First-principles data

Nb$_4$CN (P2$_1$/m) / PBEsol / density of states within about 0.4 eV of the Fermi energy: 0.435 states/eV per atom / VRH shear modulus G: 119.6 GPa / VRH Young's modulus: 308.3 GPa / ν$_H$: 0.288 / isotropic aggregate V$_P$: 7.059 km s⁻¹ / polycrystalline shear wave velocity: 3.849 km s⁻¹
W$_2$Mo intermetallic (C2/m), (100) face, 4.8 Å film / PET-OMat-S (machine-learned potential) / surface energy σ: 3.5 J/m^2